When the recoil ejection of SiF3 from the surface of Si(111):H (1 H per top Si) + 3.5 HF/nm² (kick along the outward normal to the group SiF3 as a whole, which has 1 Si-Si bond to the surface and whose Si lies 0.93 Å below the highest atom, 1.15 nm² cell at 0 K, one trajectory after a recoil of 4.498 eV) is calculated with r2SCAN molecular dynamics, the maximum attractive force on the departing SiF₃ is 2.30 eV/Å, the SiF₃ displacement along the outward normal at peak force is 0.63 angstrom, the angle of departure from the surface normal as the recoiling SiF₃ comes clear is 4 degrees, the E_trans,∥(SiF₃) on clearing the surface is 0.00 eV, the kinetic energy of the SiF₃ group about its centre of mass as it comes free is 0.03 eV and the slab kinetic energy at the moment of SiF₃ escape is 0.68 eV.